First-principles data

scattering in proportion to the density of states in r²SCAN with spin-orbit coupling gives NaGeAs (R3m) (temperature: 900) a Seebeck coefficient α (no doping, 900 K, 1/τ ∝ DOS) of -154 μV K⁻¹.